Simulation summary

| Compound | Space group | Case | Method | Remark | Result |
|---|---|---|---|---|---|
| interstitial O near the interface of SiO2 on Si0.5Ge0.5(001) strained to Si | - | 2.4 Å into the amorphous SiO2 from interface 1, bonded to 2 Si at charge 0, bonded to 2 Si at charge -2 | HISS | one site in one model; shallow levels aren't counted; includes a wider rearrangement of the stack; its depth differs with its charge | stable charge across the gap of Si0.5Ge0.5 -2 e |
| short-circuited RuAl(110)/Hf₀.₅Zr₀.₅O₂(001)/RuAl(110) capacitor with a ferroelectric Pca2_1 film | - | 8 cation planes thick, ordered alloy, CsCl-type RuAl strained to fit the film, abrupt single-domain model, polarization counted from cubic fluorite, with 1/2 O removed and 1/2 N added for each outermost cation at its top interface, polarized away from the top interface | RPBE on r2SCAN+rVV10 geometries | not checked against measurements | shift of the top interface's electron barrier from the stoichiometric interface's 0.00 eV |
| a-InGaO (In:Ga = 1:1) | - | O atom (bonded to 3 In; 2.84 Å from the defect) at an O vacancy holding one H (charge -1; as H on metal; the missing O was bonded to 1 In and 2 Ga; nearest metals Ga at 2.0 Å, Ga at 2.2 Å, In at 2.3 Å, In at 2.8 Å and In at 3.5 Å) | LAK on r2SCAN geometries | such values missed their lab check; a learned potential made the glass; metals trap two of the electrons, and in HSE06 such forms are almost never as stable as charge +1; includes a lasting rearrangement of the glass | quadrupole coupling C_Q of ¹⁷O 5.25 MHz |
| adsorbate-free Si(001)-(2×1) | - | reaction AsH2C(CH3)3(g) → AsHC(CH3)3* + H* (dissociative adsorption) at neighbouring atoms of two dimers in one row (bare Si and bare Si), A = 2.36 nm² per surface cell | HSE06-D3(BJ)//r2SCAN+rVV10 | r2SCAN+rVV10 missed its lab check on barriers; the path was followed in a higher electronic state | activation barrier (from the adsorbed state) 0.49 eV |
| single-silanol-terminated (101) surface of α-cristobalite SiO₂ with a hydroxyl density of 4.9 nm⁻² | - | etch step (*O)SnF3 + H2O(g) → *OH + SnF3(OH)(g) (H2O breaking the last Sn-O back bond; once the site has reacted with 2 HF; Sn in place of the reacting Si atom; the site also has a dative bond to *OH), simulation cell of 1.63 nm² | HSE06-D3(BJ)//r2SCAN+rVV10 with a ωB97M-V cluster correction | r2SCAN+rVV10 missed its lab check on barriers; a better way to the gas may need less; a higher saddle may lie on the way; other bonds change too; the saddle may be that of another motion | overall barrier (largest rise from any state to a later one, desorption included) 2.37 eV |
| dissociation of adsorbed HCOOH into CHOH* and O* on Ru(0001) bearing 2.9 trimethylenemethane per nm² | - | 1.02 nm² cell, tmm: trimethylenemethane | harmonic transition-state theory on optB88-vdW//rev-vdW-DF2 | the same calculation in rev-vdW-DF2 missed its lab check on clean surfaces' barriers; the barrier may be too high, as the path starts above the reactants' lowest state | log10 of the forward rate constant in s⁻¹ (200 °C) 2.0; log10 of the forward rate constant in s⁻¹ (300 °C) 3.9; log10 of the forward rate constant in s⁻¹ (400 °C) 5.3; log10 of the reaction probability per collision from the gas (300 °C, if the layer doesn't block it) -9.8 |
| polar orthorhombic HfO₂ | Pca2₁ | Al-N pair (Al_Hf–N_O), charge -1, spin 1/2, on the O site with 3 Hf at a mean 2.10 Å, about C1 symmetry, nucleus: Hf with 6 O at 2.02 to 2.31 Å and 1 N at 2.22 Å, 2.22 Å from the atom with the most spin, mean of 2 alike | HSE06 | the electron may be partly the host's own; the isotropic part lacks core polarization | isotropic ¹⁷⁷Hf hyperfine coupling a -20.0 MHz; axial ¹⁷⁷Hf hyperfine coupling b (A∥ = a + 2b) 0.63 MHz |
| solid Ce(C13H32N3Si2)2(C6H16NSi) (C13H32N3Si2 has SMILES CC(C)N=C([N-]C(C)C)N([Si](C)(C)C)[Si](C)(C)C, C6H16NSi has SMILES CC(C)[N-][Si](C)(C)C) | - | molecular crystal, space group P21/c, 4 formula units per primitive cell | PBE0-D4//rev-vdW-DF2 | the same calculation in rev-vdW-DF2 missed its lab check on differences between like compounds | static sublimation energy (no vibrations) 150.9 kJ/mol; sublimation enthalpy at 298 K (estimated as the static energy minus 2RT) 145.9 kJ/mol; D4 dispersion part of the static sublimation energy 186.3 kJ/mol |
| HfZrO4 | Cmmm | Cd on Hf's site, with the pure elements as reservoirs | rev-vdW-DF2 with HSE06 band edges | not checked against measurements | formation energy with Fermi level in mid gap 7.48 eV; most stable charge with Fermi level in mid gap -2 e |
| SiO2 on the polar faces of 4H-SiC | - | C atom (bonded to 3 Si at 1.79 to 1.80 Å; 2.0 Å from the defect's centre; 5.9 Å into the 4H-SiC from the interface at the C face (000-1) of 4H-SiC) at a Si vacancy (charge -2; spin moment 2 μB; 3.8 Å into the 4H-SiC from the interface at the C face (000-1) of 4H-SiC) in a stack | PBEsol ΔSCF on HSE06 geometries | atoms' shifts narrowly missed their lab check; one small model of the interface; the mean of any spin-split line | core-level C 1s binding-energy shift (relative to the same atom without the defect) -2.39 eV |
| amorphous phase of In-Ga-Zn-O with 2:1:1 cation stoichiometry | - | O atom (bonded to 1 In, 2 Ga and 1 Zn; 2.91 Å from the defect) at interstitial H (charge -1; as H on metal; nearest metals In at 1.8 Å, In at 1.9 Å, Zn at 2.7 Å, Zn at 3.0 Å and In at 3.2 Å) | LAK on r2SCAN geometries | such values missed their lab check; a learned potential made the glass; usually not the lowest form at this charge | quadrupole coupling C_Q of ¹⁷O -1.13 MHz |
| NiAl | Pm3̄m | Cu-O complex (substitutional Cu and off-center substitutional O on two Ni sites), CsCl-type lattice, 108-site supercell, 4.39 Å apart on sites 4.96 Å apart, with 1 host neighbour(s) in common, O next to 4 Al and 1 Ni | r2SCAN | not checked against measurements; may include binding to the vacancy beside O | binding energy (positive if they attract) 0.008 eV |
| a-InGaZnO₄ (6.9 OH/nm²) | - | reaction OH* + aniline → NHPh* + H2O (surface group's replacement), in-plane supercell area of 1.16 nm² | transition-state theory on rev-vdW-DF2//r2SCAN+rVV10 | not checked against measurements; a higher saddle may lie on the way; one patch of a glass that a learned potential made; the barrier may be largely the molecule's release from another site; the products lie above the transition state | log10 of the rate of crossing the barrier in s⁻¹ (from the gas at 1 Torr, per free site, 200 °C) 4.2; log10 of the rate of crossing the barrier in s⁻¹ (from the gas at 1 Torr, per free site, 300 °C) 3.5; log10 of the rate of crossing the barrier in s⁻¹ (from the gas at 1 Torr, per free site, 400 °C) 3.0; log10 of the rate constant of crossing the barrier in s⁻¹ (from the adsorbed state, 100 °C) 5.6; log10 of the rate constant of crossing the barrier in s⁻¹ (from the adsorbed state, 200 °C) 7.2; log10 of the rate constant of crossing the barrier in s⁻¹ (from the adsorbed state, 300 °C) 8.2 |
| amorphous In-Zn oxide (In:Zn = 1:1) | - | O atom (bonded to 2 In and 2 Zn; 3.56 Å from the defect) (the lower in shift of 2 such) at an O vacancy (charge +2; the missing O was bonded to 1 In and 2 Zn; nearest metals Zn at 2.0 Å, Zn at 2.1 Å, In at 2.2 Å, Zn at 3.4 Å and Zn at 3.6 Å) | r2SCAN | not checked against measurements; a learned potential made the glass; without the cell's charged background, about 0.2 eV higher per unit of positive charge; with the core hole its sign may differ | initial-state O 1s binding-energy shift (relative to its element's mean in the defect-free film) -0.21 eV; initial-state O 1s binding-energy shift (relative to the same atom without the defect) -0.38 eV |
| diffusion of the interstitial Cl in bulk WC-type TaN | - | - | PBEsol | not checked against measurements; the defect's lowest form includes an antisite, and might come apart; some host atoms leave their sites in the lowest form | migration barrier 3.60 eV |
| isolated Zr adatom at a close-packed step edge of W(110) | - | - | PBEsol | the same calculation in r2SCAN+rVV10 missed its lab check on barriers | hopping barrier on the upper terrace 0.465 eV; hopping barrier along the step's foot 0.592 eV; barrier for descending the step by a hop, from its upper edge 1.740 eV; Ehrlich-Schwoebel barrier by a hop (descent saddle less terrace saddle) 1.695 eV; barrier for descending the step by exchange, from its upper edge 1.623 eV; Ehrlich-Schwoebel barrier by exchange (descent saddle less terrace saddle) 1.577 eV |
| non-crystalline HfSiO₄ | - | reaction Si-O + NH3 → Si-NH2 + H-O of one molecule with one Si-O bond, one 1.59 Å Si–O bond chosen for a low transition state, attacked Si bonded to 4 O, leaving O bonded to 1 Si and 1 Hf at 117° to the bond, in the product | r2SCAN+rVV10 | a learned potential made the glass; other bonds change too; the attacked bond doesn't fully break | distance from the attacked Si to the leaving O 1.72 Å; distance from the attacked Si to the molecule's N 1.93 Å; distance from the molecule's N to the transferred H 2.47 Å; distance from the leaving O to the transferred H 0.98 Å |
| reactant complex of the gas-phase reaction Mo(MeCp)(CO)(NO) + SiF(OH)(OSiH3)2 → MoH(OSiF(OSiH3)2)(MeCp)(CO)(NO) | - | singlet; second reactant: a molecular model of a silanol beside a fluoride; surface modeled: silica | PBE0-D3(BJ)//ωB97X-D3(BJ) | not checked against measurements | enthalpy at 298 K relative to the separated reactants -175.0 kJ/mol |
| Pca2_1 ZrO₂ (001) slab in vacuum (6 cation layers) | - | polar axis c, 1×2 cell, 2 OH⁻ on the positive face and 2 H⁺ on the negative face, doped with 1 Y for Zr plus 1 interstitial H per 53 Å² cell, dopants in the outermost cation layer at the negative face | one-shot HSE06 on r2SCAN+rVV10 orbitals and geometries | not checked against measurements; sensitive to the arrangement of H; the k-mesh can miss a band edge | ionisation energy (polarization's positive face) 7.45 eV; ionisation energy (polarization's negative face) 6.53 eV; electron affinity (polarization's positive face) 2.22 eV; electron affinity (polarization's negative face) 1.30 eV; calculated band gap (counting any surface states) 5.23 eV |
| hydroxylated (0001) face of La₂O₃ in the hexagonal phase with an areal density of 10.0 OH per nm² | - | band of the bend of OH bonded to Hf and two La (the 4th highest in wavenumber of 4 such; one mode per cell) at the reacting site before the step O-HfCl3* + H2O → O-HfCl2(OH)* + HCl (earlier: HfCl4 binds at O-H and loses Cl as HCl), in-plane cell area of 1.2 nm² | PBEsol | not checked against measurements; one of several forms of this termination; less sure, as it couples to atoms that were held; rough, from few k-points | infrared intensity (per cell, summed over both in-plane directions) 120 km/mol |
| the aqueous oxidation of the Si-Sb bond of SiH2(OH)-SbH2 (a cluster model of antimony-doped silicon) by H2SO5 | - | 3 further explicit waters, etchant at 1 mol/L, its parts already together, an alternative to the lowest path found, multistep oxidation | ωB97M-V/C-PCM//B3LYP-D4 | this method missed its lab check | Gibbs energy barrier at 25 °C (largest rise from the reactants or any minimum reached first) 88.0 kJ/mol |
| clean (100) surface of copper | - | Mo atom (in C5MoO5; bonded to 5 C, and to 4 Cu of the surface) of reacted Mo(CO)6 (split into C5MoO5 (on Cu) and CO (on Cu)), adsorbed at an areal density of 0.99/nm² | RPBE ΔSCF on r2SCAN+rVV10 geometries | not checked against measurements; other products may be lower; less sure for a transition metal in a compound | core-level Mo 3d5/2 binding-energy shift (relative to Mo bonded to 6 C in gaseous hexacarbonylmolybdenum, after adding the adsorbate-free surface's work function) -2.34 eV |
| TS2 structure for aqueous-phase Ti–O scission of Ti(OH)₃-OTi(OH)₃ (a molecular model of TiO₂) by the HF₂⁻ anion | - | 2 further explicit waters, etchant at 1 mol/L, a path on which the metal first binds the new group; at this point: Ti-F forms | B3LYP-D4/C-PCM | - | Ti-O distance (bond to the leaving group) 1.894 Å; magnitude of the imaginary frequency 88 cm-1; Ti-F distance (forming bond) 2.459 Å; angle between the forming bond and the bond to the leaving group 88 degrees |
| gas-phase ligand metathesis Cu(acac)2 + SiH₂I₂ → Cu(acac)I + SiH₂IOC(CH₃)(CHC(CH₃)(O)) | - | acac: acetylacetonate | transition-state theory with Eckart tunneling on ωB97M-V//ωB97X-D3(BJ) | not checked against measurements; part of the path wasn't followed, so the barrier may be higher | log10 of the reaction probability per collision (100 °C, high-pressure limit) -10.5; log10 of the reaction probability per collision (200 °C, high-pressure limit) -9.7; log10 of the reaction probability per collision (300 °C, high-pressure limit) -9.1; log10 of the reaction probability per collision (400 °C, high-pressure limit) -8.7 |
| Pca2_1 ZrO₂ (111) slab in vacuum (6 cation layers) | - | P along c, 1 × (+OH⁻ positive face, +H⁺ negative face), 1 Sr-for-Zr substitution and 1 V_O per 46 Å² surface cell, dopants in the first cation layer at the P-tail face | one-shot HSE06 on r2SCAN+rVV10 orbitals and geometries | the same calculation in r2SCAN+rVV10 missed its lab check; includes a lasting rearrangement of the host; the doped film is only metastable with the dopants in the middle | segregation energy from the film's middle (negative if favorable) -2.270 eV per Sr |
| entrance-channel complex of the protolysis PtF₆(g) + CH₃CH(CH₃)OH(g) → Pt(CH₃CH(CH₃)O)F₅(g) + HF(g) | - | spin triplet | ωB97X-D3(BJ) | - | H-F distance (bond that the reaction forms) 1.19 Å; H-F Mayer bond order (bond that the reaction forms) 0.44 |
| bimolecular oxidative-addition reaction between Pt(CH₂CHCH₂)₂(g) and HCl(g) producing PtH(CH₂CHCH₂)₂Cl(g) | - | - | ωB97X-D3(BJ) | - | activation entropy at 298 K and 1 bar (from separated reactants, singlet path) -130.3 J/(mol K); zero-point contribution to the activation enthalpy (from separated reactants, singlet path) 2.9 kJ/mol |
| SiO₂ layer on Si(110) | - | Si dangling bond (backed by three Si, a centre of the Pb family) near the interface, 0.9 Å into the Si from interface 1, total charge 0, reaction: Si• + NH3 → Si-NH2 + H | RPBE | one path at one site in one model; the bonds that change differ from those named; the released atom ends up bonded, not free; the products have a lower arrangement; not checked against measurements | reverse barrier 0.15 eV |
| individual W adatom on Rh(111) in the presence of 0.25 ML of coadsorbed O | - | - | PBEsol | not checked against measurements; a lower site may have been missed; the adatom is metastable, as it's lower once it enters or rearranges the surface; it may sink or react before it hops; the added element's arrangement is assumed | hopping diffusion barrier in the easiest direction 0.240 eV |
| tetragonal SrTiO3 | I4/mcm | vacancy of Ti, net spin 1 μB at charge -1 and 0 μB at charge -2, in a metastable form at charge -1 | DD-r2SCAN | one charge is never the lowest (negative U); depends on the cell's size; may include a distortion of the host itself; from an extrapolated curve; such values missed their lab check | relaxation energy (charge -1, from the geometry of charge -2) 1.44 eV; Huang Rhys factor (charge -1, from the geometry of charge -2) 39 |
| non-defective Al-O bond near the Al₂SiO₅-on-GaN(0001) interface | - | 1.1 Å into the amorphous Al2SiO5 from interface 2, the N face, (000-1), of GaN against Al2SiO5, total charge 0, reaction: Al-O + H2 → Al-H + H-O | HSE06 | one path at one site in one model; the bonds that change differ from those named; not checked against measurements | energy of the initial state relative to the neutral site alone and H2 in the gas 1.50 eV; energy of the transition state relative to the neutral site alone and H2 in the gas 2.75 eV |
| (111)-oriented aluminum with 3.6 × 10¹⁴ fluorine atoms/cm² added to its bare surface | - | recoil ejection of AlF from the surface, collective outward surface-normal kick of AlF, 3 Al-Al and 2 Al-F substrate bonds, Al 1.57 Å below the highest atom, 0.83 nm² cell, 0 K | r2SCAN | - | mean Bader charge of the F bonded to it (before the kick) -0.94 e |